amorphous InGaZnO4 (a-InGaZnO4), O atom (bonded to 2 In and 1 Ga; 3.49 Å from the defect) at an O vacancy (charge +2; the missing O was bonded to 2 In and 2 Zn; nearest metals Zn at 2.1 Å, In at 2.3 Å, In at 2.4 Å, Zn at 2.6 Å and Ga at 3.2 Å) by HSE06 on r2SCAN geometries (remark: such values missed their lab check; a learned potential made the glass) -> quadrupole coupling C_Q of ¹⁷O 5.94 MHz